DFT results

r²SCAN run on Si on Ga's site with added H near the interface of Al2O3 on GaN(0001), 6.1 Å from the Al2O3/Ga-face GaN(0001) interface (interface 1), on the GaN side (remark: one site in one model; not checked against measurements) finished: binding energy (positive if bound) relative to interstitial H 5.1 Å into the GaN, Fermi level at the CBM of GaN = 0.53 eV